First-principles data

| Crystal | Space group | Functional | Remark | Result |
|---|---|---|---|---|
| Ba5Se4Te | I4/m, No. 87 | r2SCAN0 | - | calculated bandgap 3.58 eV |
| CsMgBeCl5 | P1, No. 1 | PET-MAD-S 1.6 (machine-learned potential) | - | formation enthalpy -2.01 eV per atom |
| SrLiZn2Ga | Imm2 | hybrid DFT (HSE06) | without LO-TO splitting | highest-frequency Γ mode without LO–TO splitting 354 cm⁻¹ |
| BaSrGe4As4 | P2/m, No. 10 | rVV10 | - | lowest ω_opt(Γ) (< 0 if imaginary) 55.74 cm⁻¹ |
| Ag2ZnGeS4 | Pc | DFT (r2SCAN) | - | mean distance between the germanium site and the 4 closest atoms 2.232 angstrom |
| Cd2Hg3Zn3S8 | P3m1, No. 156 | hybrid DFT (HSE06) | - | calculated bandgap 1.29 eV |
| Na2Ag2Al | Immm, No. 71 | DFT (r2SCAN) | - | formation enthalpy 0.01 eV per atom |
| half-Heusler ZrRhSb | - | hybrid DFT (HSE06) | - | calculated bandgap 1.56 eV |